- SnI2 (C2/m): LDA lowest optical phonon frequency at Γ (imaginary shown as negative) 23.93 1/cm